First-principles data

According to r²SCAN+rVV10, AlScCO in R-3m has an electron density-of-states effective mass of 1.56 m0, a DOS effective mass md* for holes of 1.70 m0, a smallest splitting between the lowest and next conduction bands near the conduction band minimum of 0.49 eV, an electron effective mass in the lightest direction of 0.38 m0, a heaviest principal electron mass of 1.59 m0 and an absolute CBM offset between spin channels of 0.00 eV. At the RPA, on RPBE's structures level, Cu2AgPTe4 (112) in I-42m (sites: 1) (remark: relaxed again to a volume 9% larger than its try's) shows a RPA adsorption energy of H of -0.50 eV, a RPA adsorption energy of Cl of -0.49 eV and an E_ads(H) − E_ads(Cl) (RPA) of -0.01 eV. According to r²SCAN+rVV10, BaAg7Cl12 in Im-3 (remark: the magnetic order is undecided) has a magnetic moment per atom of 0.04 μB per atom. At the DFT (r2SCAN) level, a (120)-oriented surface of clinoenstatite (magnesium metasilicate) in P21/c shows an E_surf of 1.37 J/m^2.